Cu (copper) (space group No. 225), Co-O pair (Co on Cu's site and interstitial O), 108-site supercell by PBEsol on rescaled r2SCAN geometries (remark: not checked against measurements; only an order of magnitude, with no vibrational entropy) -> log10 of the equilibrium pairing constant (the pairs' concentration over the product of the lone atoms', all per host atom, in dilute solution at 100 °C) 4.5, log10 of the equilibrium pairing constant (the pairs' concentration over the product of the lone atoms', all per host atom, in dilute solution at 400 °C) 2.9
Ru (space group P63/mmc), C-F pair (interstitial C and F off-centre on a vacant Ru site), 96-site supercell by RPBE on rescaled r2SCAN geometries (remark: not checked against measurements; may include binding to the vacancy beside F; the interaction reaches far, so further shells and periodic images may matter; only an order of magnitude, with no vibrational entropy) -> log10 of the equilibrium pairing constant (the pairs' concentration over the product of the lone atoms', all per host atom, in dilute solution at 100 °C) 10.6, log10 of the equilibrium pairing constant (the pairs' concentration over the product of the lone atoms', all per host atom, in dilute solution at 400 °C) 6.1
Co (cobalt metal) (space group No. 225), C-N pair (interstitial C and interstitial N), 108-site supercell by r²SCAN (remark: not checked against measurements; r2SCAN overstates cobalt's moment; only an order of magnitude, with no vibrational entropy) -> log10 of the equilibrium pairing constant (the pairs' concentration over the product of the lone atoms', all per host atom, in dilute solution at 100 °C) 3.6, log10 of the equilibrium pairing constant (the pairs' concentration over the product of the lone atoms', all per host atom, in dilute solution at 400 °C) 2.5
Mo (molybdenum) (space group No. 229), Mn-O pair (Mn on Mo's site and interstitial O), 108-site supercell by r²SCAN (remark: not checked against measurements; the functionals find different magnetic states; this functional magnetizes the host in some of these cells, perhaps spuriously; only an order of magnitude, with no vibrational entropy) -> log10 of the equilibrium pairing constant (the pairs' concentration over the product of the lone atoms', all per host atom, in dilute solution at 100 °C) 12.0, log10 of the equilibrium pairing constant (the pairs' concentration over the product of the lone atoms', all per host atom, in dilute solution at 400 °C) 6.8